Calculated properties

When orthorhombic Nb2B3 in Cmcm (300 K) is calculated with r²SCAN (remark: metallic, and in good metals electrons carry most of the heat; the lattice part leaves out scattering by electrons, so may be too high), the electronic thermal conductivity LσT at 300 K (Wiedemann–Franz) is 62 W m⁻¹ K⁻¹, the phononic part of the thermal conductivity for heat flow along the crystallographic a axis is 74 W m⁻¹ K⁻¹, the phonon thermal conductivity along b is 47 W m⁻¹ K⁻¹ and the lattice thermal conductivity along the c axis is 86 W m⁻¹ K⁻¹. When p-type carriers in monoclinic BaSn2O4H2 in P2_1/m is calculated with r2SCAN + SOC, the thermoelectric power at 600 K and a carrier density of 1e+18 cm⁻³ is 677 μV/K, the thermoelectric power at 600 K and a carrier density of 1e+19 cm⁻³ is 479 μV/K, the thermoelectric power at 600 K and a carrier density of 1e+20 cm⁻³ is 282 μV/K and the thermoelectric power at 600 K and a carrier density of 1e+21 cm⁻³ is 98 μV/K. We ran r²SCAN on cubic Sn2Ca6NH in Fm-3m (600 K) and found that its lattice thermal conductivity (kL) is 1.8 W m⁻¹ K⁻¹, its phonon thermal conductivity of the isotopically pure crystal is 1.8 W m⁻¹ K⁻¹, its phonon thermal conductivity for a grain size of 100 nm is 1.6 W m⁻¹ K⁻¹, its lattice component of thermal diffusivity is 1.1 mm²/s, its CV is 1.68 MJ/(m³ K) and its heat-capacity-weighted anharmonic phonon linewidth as a percentage of frequency is 7.9. When cubic ordered AlSb0.25As0.75 in P-43m is calculated with r2SCAN + SOC (remark: The undoped crystal's own electrons and holes change the coefficient by 10 μV/K or more up to 10¹⁸ per cm³ at 900 K, and the second set's often at heavier doping and lower temperature too. Those values hang on the gap, and on giving electrons and holes the same relaxation time. r2SCAN usually makes a gap too narrow. HSE06 gives these bands a gap of 1.21 eV), the electrical conductivity per relaxation time σ/τ of the undoped material at 600 K is 0.00031 ×10¹⁸ per Ω m s and the electrical conductivity per relaxation time σ/τ of the undoped material at 900 K is 0.013 ×10¹⁸ per Ω m s.